Computed values

crystal; symmetry; method; computed absorption onset relative to the band gap [eV]; photon energy at which the direct absorption coefficient reaches 10 μm⁻¹ [eV]; α_dir(589 nm) [per μm]; maximum theoretical PV efficiency for a 0.5-micrometer-thick absorber (direct absorption only) [%]
La3YSe6; Pnnm; r²SCAN+rVV10 shifted to the HSE06 gap; 0.65; 2.89; 1.7; 16.1
ordered Mg₀.₅Hg₀.₅Se; P3m1, No. 156; r²SCAN+rVV10 shifted to the HSE06 gap; 0.06; 2.67; 6.9; 30.6